Simulation summary

one H sitting in an O vacancy of amorphous In-Ga oxide having In:Ga = 1:2 (q = +1, H–In = 1.83 Å, H–Ga = 2.08 Å, nearest O at 2.44 Å from H) was studied in DFT-r2SCAN (remark: a learned potential made the glass; this method's wavenumbers just missed their lab check), where its largest harmonic wavenumber of the hydrogen vibrations equals 1464 1/cm and its Bader charge on H equals -0.47 e.